Compound & Symmetry & Case & Theory & Remark & Result \\
\hline
SrTiSn3 & P63/mmc & (11-20) surface, 3.5 Å film & HISS & - & work function 4.48 eV \\
aluminum chloride AlCl3 & R-3, No. 148 & sheet, 3 layers & rVV10 & - & calculated smallest direct gap 5.258 eV \\
Cs2KI3 & P-3m1 & - & rVV10 & - & calculated smallest direct gap 3.372 eV \\
indium gallium phosphide InGaP2 & R3m, No. 160 & neutral P on the In site (site 1 of 4), 48-atom cell, from the pure elements & r2SCAN meta-GGA & - & formation energy 2.46 eV \\
Hg3STe2 & I-4m2 & (100) surface, 8.9 Å film & HSE06 hybrid DFT & - & calculated smallest direct gap 1.105 eV \\
silver manganese selenide AgMnSe2 & P-3m1, No. 164 & - & r2SCAN+rVV10 & - & net magnetic moment 1.00 μB/atom \\
Si2SO3 & C2 & - & MACE-MPA-0 (machine-learned potential) & - & shear modulus (Hill average) 30.08 GPa; Young's modulus (Hill average) 70.06 GPa; energy of mixing from SiS2 and SiO2 in the I-42d structure 89.66 meV/atom; Poisson's ratio (Hill average) 0.164; longitudinal speed of sound in a polycrystal 5.732 km/s; transverse speed of sound in a polycrystal 3.633 km/s \\
In3Al3P5Sb & Cm & neutral P vacancy (site 4 of 5), 36-atom cell, from the pure elements & r2SCAN meta-GGA & doubtful & formation energy 3.38 eV \\